* gaseous WO2(NEt2)2, name: bis(diethylamido)dioxotungsten: ωB97M-V//ωB97X-D3(BJ) N 2p AO contribution to the ionized MO (vertical ionization) 74 %, C 2p AO contribution to the ionized MO (vertical ionization) 11 %, H 1s AO contribution to the ionized MO (vertical ionization) 7 %, O 2p AO contribution to the ionized MO (vertical ionization) 4 %, rms radius of the orbital vacated by ionization without geometry relaxation 2.3 Å
* gaseous NiH(iPr-amd), name: (N,N'-diisopropylacetamidinato)hydridonickel: ωB97M-V//ωB97X-D3(BJ) (remark: spin-contaminated) N 2p AO contribution to the ionized MO (vertical ionization) 85 %, C 2p AO contribution to the ionized MO (vertical ionization) 7 %, rms radius of the orbital vacated by ionization without geometry relaxation 1.9 Å
* gaseous AsCl2(hmds), name: (bis(trimethylsilyl)amino)dichloroarsine: ωB97M-V//ωB97X-D3(BJ) N 2p AO contribution to the ionized MO (vertical ionization) 56 %, C 2p AO contribution to the ionized MO (vertical ionization) 23 %, Cl 3p AO contribution to the ionized MO (vertical ionization) 10 %, rms radius of the orbital vacated by ionization without geometry relaxation 2.2 Å